DFT results

| formula | space group | method | energy of mixing from Li2BeSi and Li2BeGe in the F-43m structure [meV/atom] |
|---|---|---|---|
| Li6Be3Si2Ge | Imm2 | HSE06 hybrid DFT | 0.079 |